Computed values

| Formula | Symmetry | Case | Theory | Remark | Mean electron effective mass [m_e] |
|---|---|---|---|---|---|
| orthorhombic GaAlLi2K4P4 | #23 | at 6 GPa | DFT-PBEsol | doubtful | 0.61 |